BaSrAg4As4 (I41/amd, tetragonal) | RPBE+D3 (remark: doubtful: it includes the strain energy of another functional's geometry) | E_mix (ref. BaAg2As2 and SrAg2As2, both I4/mmm): 4.694 meV per atom